Simulation summary

Formula  Space group  System  Functional  Remark  Result
Al2PAs  P3m1  +1% uniaxial strain along [0001]  LDA  -  atomic volume 21.3 A^3/atom
ZnCdO2  P3m1  -2.25% biaxial strain parallel to (0001), zero out-of-plane strain  PBEsol  without LO-TO splitting  highest Γ-point phonon frequency 576 1/cm
TiZrPb2O6  Fm-3m  -  WC  -  orientationally averaged effective hole mass (harmonic average) 0.442 m0
CuPt-ordered AlGaAs2  R3m  -  MACE-MPA-0 (machine-learned potential)  without LO-TO splitting  highest Γ-point phonon frequency 330 1/cm
MgLa2WO6  R-3  +1.2% biaxial strain in the (11-20) plane  r2SCAN  -  energy difference ΔE with respect to the unstrained lattice 2.996 meV atom⁻¹; average in-plane normal stress (+ tensile, − compressive) 3.236 GPa
Ge  -  2D slab  PBE+D3(BJ)  -  electron work function 4.92 eV
TiWHf2O8  Pm  -1.6% (001) biaxial strain  PBEsol  -  average DOS within approximately ±0.4 eV of the Fermi level 0.363 states/eV per atom; maximum local spin moment 0.000 μB; energy difference ΔE with respect to the unstrained lattice 4.993 meV atom⁻¹; average in-plane normal stress (+ tensile, − compressive) -4.303 GPa
SnSi3O8  P2/m  -  rSCAN  doubtful: it includes the strain energy of another functional's geometry  formation energy from the elements -2.57 eV/atom
CdHgTe2  Pmn21  -  Stillinger-Weber (force field)  -  atomic volume 33.8 A^3/atom
Ag2K2SeTe  P4mm  +2% biaxial strain parallel to (001), zero out-of-plane strain  PBEsol  -  energy difference ΔE with respect to the unstrained lattice 3.183 meV atom⁻¹; average in-plane normal stress (+ tensile, − compressive) 1.173 GPa
SnPbSe2  Pmm2  in the unit cell of PbSnS2  r2SCAN  -  computed band gap Eg 0.00 eV
ZnSiN2  R-3m  -  PET-OMat-S (machine-learned potential)  -  single-crystal elastic constant C44 24.08 GPa; ν_VRH 0.342; polycrystalline P-wave velocity 7.525 km s⁻¹; polycrystalline shear wave velocity 3.688 km s⁻¹; elastic Debye temperature θD 597.5 K
Al2Ga6P7As  P3m1  +1.5% (0001) biaxial strain  PET-OMat-S (machine-learned potential)  -  atomic volume 21.7 A^3/atom
AlGa3In4N8  Pm  +1% (001) biaxial strain  PBE  -  computed Eg^dir 0.520 eV
TaCrN2  R-3m  -  LDA  -  magnetization M 0.40 μB per atom
CuLiSi2  Cmcm  -  MACE-MPA-0 (machine-learned potential)  -  isotropic shear modulus μ (Hill approximation) 25.17 GPa; isotropic Young's modulus in the Voigt–Reuss–Hill (VRH) scheme 67.25 GPa